Calculated properties

| Formula | Space group | System | Theory | Remark | Result |
|---|---|---|---|---|---|
| cubic yttrium oxide | - | native O interstitial neighboring a native O interstitial | HSE06 | - | (2+/1+) defect level above the top of the valence band 0.40 eV; (2+/1+) defect level below the bottom of the conduction band 5.26 eV; (1+/0) defect level above the top of the valence band 0.90 eV; (1+/0) defect level below the bottom of the conduction band 4.76 eV; (0/2−) defect level above the top of the valence band 1.92 eV; (0/2−) defect level below the bottom of the conduction band 3.74 eV |
| Cu3O2 (01-12) | R-3m | O-terminated, with 2 Cu beneath and, on the other side, Cu-terminated, with O beneath | r2SCAN | - | averaged surface energy E_surf 0.49 J/m2; directionally averaged mean tensile surface stress f -0.5 N/m |
| MgSn2O3 (100) | Pnma | O-terminated, with MgSn and Sn beneath, from the bulk band edges | r2SCAN | - | EA 3.60 eV |
| monoclinic zinc tungstate (110) | - | O-terminated, with O beneath, from the bulk band edges | r2SCAN | - | VBM depth below vacuum 8.75 eV |
| Li2EuGeS4 | I-42m | (100) surface, ending in 2 S over Li2EuGe | r2SCAN | - | energy of filled surface states above the top of the valence band 0.15 eV; tensile surface stress τ averaged over in-plane directions 0.8 N/m |
| Mg7Sn (101) | I4/mmm | terminated by a half-occupied layer of Sn, with Mg beneath | r2SCAN | - | outward relaxation of surface Sn atoms relative to the slab center -0.15 Å |
| ZnBeS2 (010) | Pna2_1 | S-terminated, with ZnBe beneath, from the bulk band edges | HSE06 | - | VBM depth below vacuum 6.85 eV |
| TbNiGa (101) | Pnma | Tb-terminated, with TbNi beneath | r2SCAN | - | outward relaxation of surface Tb atoms relative to the slab center -0.16 Å |
| LaRuSn3 | Pm-3n | single La ↔ Sn site swap, charge: 0 | r2SCAN | - | energy cost of swapping two nearby atoms 1.23 eV |
| Ge7Si9 | Pm | N on the Ge site, 1b position, fractional coordinates 0.38, 0.5, 1.0 | r2SCAN with HSE06 band edges | - | unpaired-spin count for q = 0 1; unpaired-spin count for q = -1 0.00 |
| PdGeO4 | C2/m | Pd-on-Ge antisite, μi fixed by the host's decomposition phases | r2SCAN+rVV10 with HSE06 band edges | Its formation energy is below zero at every Fermi level, so either the crystal takes up this defect in bulk, or a competing phase that would limit it isn't listed | defect formation enthalpy with the Fermi energy at midgap -0.40 eV |
| LiNbO3-type zinc metagermanate | - | interstitial H atom | DD-RSH-CAM | - | (1+/0) defect level above the top of the valence band 4.95 eV; (1+/0) defect level below the bottom of the conduction band 0.01 eV |